Computed values

## Ti3Rh2CoAl3 in #189
HSE06 results
magnetic moment per atom: 0.04 μB per atom

## Mo2P3 in #187
HSE06 results
theoretical VBM–CBM gap: 0.00 eV

## Cs2KRbPt2C4 in #8
PBEsol results
remark: doubtful
conduction-band effective mass: 0.32 m₀

## SrAl2O4 in P21/m
PBEsol results
average ε∞: 3.352
n∞ (orientational average): 1.831
observed: SrAl2O4 (P21): refractive index = 1.663 (at 589 nm, greatest principal value)

## Au2MnGeS4 in I-4, on the lattice of Ag2MnGeS4
HSE06 results
magnetic moment per atom: 0.00 μB per atom

## LaInS3 in #62
r²SCAN+SOC results
volume per atom: 23.6 A^3/atom

## Pt2AuCu3 in P4/mmm
WC results
remark: doubtful: the average over energy may be far from the value at the Fermi level itself, and can even change the other way
DOS within ~0.2 eV of EF: 0.419 states/eV per atom

## Sr2IrCd in #8, +1.5% biaxial strain in the (001) plane
HSE06 results
lowest zone-center optical phonon frequency (negative if imaginary): 76.40 1/cm